Computed values

DFT-LDA predicts that SeS (selenium monosulfide) in No. 123 (remark: doubtful: the cell and its end members may not have kept one structure) has a mixing energy relative to S and Se in the Pm-3m structure of 18.08 meV atom⁻¹.